First-principles data

K₂CrOF₅ (C2/c), neutral K monovacancy, 36 atoms per supercell by LDA+U → net spin moment of the cell 3 μB, largest spin moment on one atom 0.931 μB
ZnIn₂GeO₆ (R3), Cd on the In site (site 1 of 2), on 1 of 8 sublattice sites by DSH → net spin moment of the cell 1 μB
GeBi₂Te₄ (R3̄m), Mo on the Bi site, on 1 of 8 sublattice sites by rVV10 → net spin moment of the cell 3 μB, largest spin moment on one atom 2.297 μB
TiVSn₂Se₈ (P1), As on the Se site (site 6 of 8), on 1 of 16 sublattice sites by HISS → net spin moment of the cell 3.202 μB, largest spin moment on one atom 1.914 μB
Al₂MnWO₈ (Cmmm), Cd on the Al site, on 1 of 4 sublattice sites by LDA → net spin moment of the cell 5 μB, largest spin moment on one atom 2.543 μB
sodium aurate (NaAuO₂) (P2₁/m), neutral Au monovacancy, 32 atoms per supercell by SCAN → net spin moment of the cell 3 μB, largest spin moment on one atom 0.376 μB
tribarium silicate (Ba₃SiO₅) (I4/mcm), Mo on the Si site, on 1 of 4 sublattice sites by r2SCAN → net spin moment of the cell 2 μB
RaMnTeO₆ (P312), neutral Te interstitial, 27 atoms per supercell by r²SCAN+rVV10 → net spin moment of the cell 9 μB, largest spin moment on one atom 2.727 μB